Simulation summary

* RuO(Me-amd)* decomposition to RuO* and Me-amd* on Ru(10-15), Me-amd: N,N'-dimethylacetamidinate: optB88-vdW//rev-vdW-DF2 (remark: this method puts whole depositions too far uphill) surface reaction energy ΔE, each adsorbate in its own cell -0.38 eV
* the reaction AlH2(Cp)* → AlH(Cp)* + H* on Al/Ir-terminated IrAl(110): RPBE//rev-vdW-DF2 (remark: this method puts whole depositions too far uphill; a bond is so stretched that an adsorbate may be little more than its pieces) surface reaction energy ΔE, each adsorbate in its own cell -0.01 eV
* otherwise H-covered GaN(0001), with one Si atom in the nearest like top site that isn't bonded to the site, reaction CH3* + H* → CH4(g) (recombinative desorption) at two neighbouring top atoms (Ga-CH3 and Ga-H), H on three top atoms in four, 1.05 nm² cell: HSE06-D3(BJ)//r2SCAN+rVV10 (remark: not checked against measurements) reaction energy to the adsorbed products, before desorption 2.26 eV
* InN(11-20) clean surface, reaction Sc (adatom) + In (top layer) → Sc (top layer) + In (adatom) (an adatom's exchange into the top layer), A = 1.40 nm² per surface cell: RPBE//r2SCAN+rVV10 (remark: not checked against measurements) reaction energy -3.31 eV
* otherwise clean Si(001)-2×1, with its top layer of Ge, reaction SiH2Cl* → SiHCl* + H* (decomposition of an adsorbed fragment; the group's H moves to a surface Ge atom that is three or more bonds from its site, and its Si atom bonds to a surface Ge atom that is three or more bonds from its site) at the two atoms of one dimer (Ge-SiH2Cl and Ge-Cl), 2.36 nm² cell: HSE06-D3(BJ)//r2SCAN+rVV10 (remark: not checked against measurements) reaction energy into the product at the optimal site identified -0.25 eV
* the reaction CH3CH(CH3)O* → CH3CHCH3* + O* on Si-terminated C54-TiSi2(111): r2SCAN+rVV10//rev-vdW-DF2 (remark: not checked against measurements) surface reaction energy ΔE, each adsorbate in its own cell -0.71 eV
* CC(C)O* → CCO* + C* on Mo(321): optB88-vdW//rev-vdW-DF2 (remark: not checked against measurements) surface reaction energy ΔE, each adsorbate in its own cell -0.31 eV
* the reaction Ta(NH)Cl5* → Ta(HCl)NCl4* on N-terminated ε-TaN(10-11): r2SCAN+rVV10//rev-vdW-DF2 (remark: this method puts whole depositions too far uphill) surface reaction energy ΔE, each adsorbate in its own cell 1.21 eV
* SiH3OC(CH3)(CHC(CH3)(O))* → acac* + SiH3* on the Si-terminated NiSi2(111) surface, acac: acetylacetonate: rev-vdW-DF2 (remark: not checked against measurements; a lower, chelated state may have been missed) surface reaction energy ΔE, each adsorbate in its own cell -0.01 eV
* CHNH2* fragmentation step giving NH2* + CH* on a NiSi(111) slab with an Ni/Si mixed termination: optB88-vdW//rev-vdW-DF2 (remark: not checked against measurements) surface reaction energy ΔE, each adsorbate in its own cell -0.57 eV
* conversion of H2O* and O* into 2 OH* on Al3Sc(111) terminated by both aluminum and scandium: r2SCAN+rVV10//rev-vdW-DF2 (remark: not checked against measurements) surface reaction energy ΔE, each adsorbate in its own cell -0.12 eV
* Si(100)-(2×1), with one OH and one H on each dimer, and every OH on the same side of the row, reaction O-H* + O-Hf(NEtMe)3* → (O)2Hf(NEtMe)2* + HNEtMe (later ligand exchange; following O-H* + Hf(NEtMe)4 → O-Hf(NEtMe)3* + HNEtMe; the grafted Hf is bonded to one O of the surface), 1.18 nm² cell: r2SCAN+rVV10 (remark: not checked against measurements) reaction energy to the separated products at the best site found -0.13 eV
* reaction CCO* → CO* + C* on Ir(111) precovered with 3.9 CO per nm², in-plane cell area 1.03 nm²: optB88-vdW//rev-vdW-DF2 (remark: not checked against measurements) surface reaction energy ΔE, each adsorbate in its own cell -0.48 eV
* bare 4H-SiC(11-20), etch step CH3F(g) → CH3 (on 1 Si) + F (on 1 Si) (CH3F breaking its C-F bond), surface area of 1.07 nm² per cell: rev-vdW-DF2//r2SCAN+rVV10 (remark: not checked against measurements; its electronic state is in doubt) energy change from the separated reactants to the product -2.81 eV
* loss of one H atom from adsorbed CH3C(O)NCH2 to the Rh(111) surface, leaving CH3C(O)NCH* and H*: RPBE//rev-vdW-DF2 (remark: not checked against measurements) surface reaction energy ΔE, each adsorbate in its own cell 0.15 eV
* amorphous SiBCN (hydrogen content 8 at.%, cell composition Si28B24N54C8H10), reaction B-C + NH3 → B-NH2 + H-C of one molecule with one B-C bond, average of 3 typical bonds: rev-vdW-DF2 on r2SCAN+rVV10 geometries (remark: the same calculation in r2SCAN+rVV10 missed its lab check on reaction energies; the glass is a bond-switching model; this glass's gap and easiest reactions may be those of defects) reaction energy relative to the gas-phase molecule and the pristine glass (negative = exothermic) -0.06 eV
* reaction CN* → C* + N* on Si-terminated TiSi(210) (axes b < c < a): RPBE//rev-vdW-DF2 (remark: not checked against measurements; the surface itself rearranges) surface reaction energy ΔE, each adsorbate in its own cell 0.01 eV
* amorphous phase of GeO2, reaction Ge-O + H2 → Ge-H + H-O of one molecule with one Ge-O bond, single site chosen for a low-energy TS and product: bond length 1.77 Å, Ge under attack bound to 4 O, departing O bound to 2 Ge with a bond angle of 114°: rev-vdW-DF2 on r2SCAN+rVV10 geometries (remark: the same calculation in r2SCAN+rVV10 missed its lab check on reaction energies; a learned potential made the glass; reducing the cations instead may be far more favourable) reaction energy relative to the gas-phase molecule and the pristine glass (negative = exothermic) -0.77 eV
* step in which adsorbed CH2CH and adsorbed O react to give adsorbed C2H2 and adsorbed OH on Pt(111): rev-vdW-DF2 (remark: not checked against measurements) surface reaction energy ΔE, each adsorbate in its own cell 0.00 eV
* H* + MoOCl4* → HCl* + MoOCl3* on Si-terminated Mo3Si(110): optB88-vdW//rev-vdW-DF2 (remark: this method puts whole depositions too far uphill) surface reaction energy ΔE, each adsorbate in its own cell 0.44 eV
* splitting of chemisorbed CH3CH2CH2 into adsorbed CH3CH2CH and a hydrogen adatom on Al-terminated Al3Ti(110): RPBE//rev-vdW-DF2 (remark: not checked against measurements) surface reaction energy ΔE, each adsorbate in its own cell 0.53 eV
* the reaction acac* + H2O* → Hacac* + OH* on Ni(111), Hacac: acetylacetone (enol), acac: acetylacetonate: optB88-vdW//rev-vdW-DF2 (remark: not checked against measurements) surface reaction energy ΔE, each adsorbate in its own cell 0.00 eV
* scission of N(CH3)2* into CH3NCH2* and H* on γ-TiAl(110) terminated by Al: RPBE//rev-vdW-DF2 (remark: not checked against measurements) surface reaction energy ΔE, each adsorbate in its own cell 0.51 eV
* loss of one H atom from adsorbed CH3CHOH to the Cu(111) surface, leaving CH3CHO* and H*: optB88-vdW//rev-vdW-DF2 (remark: not checked against measurements) surface reaction energy ΔE, each adsorbate in its own cell -0.31 eV